Compound	Symmetry	System	Method	Tensile surface stress averaged over directions [N/m]
YCu3O4	Pm-3n	(100) surface, ending in half a plane of YCu2 over CuO4	DFT-r2SCAN	0.8